Simulation summary

Q: What does PBEsol+D3(BJ) give for the (100) face of AlIn2Sb3 (I-4m2) (6.8 Å thick) (remark: doubtful: it includes the strain energy of another functional's geometry)?
A: The surface energy is 0.8 J/m².